rev-vdW-DF2//r2SCAN+rVV10 predicts that the reaction Mo(CO)6 → Mo(CO)5* + CO at a full inhibitor layer of methanethiol (bound by MeSH + OH* → CH3S* + H2O; 4.5 per nm²), less one molecule per cell, on a-Al2O3 with an OH site density of 7.2 sites/nm² (1.11 nm² cell) (remark: not checked against measurements; one patch of a glass that a learned potential made; the slab has a lower form) has a ΔE_rxn (separated reactants → separated products) of 0.94 eV.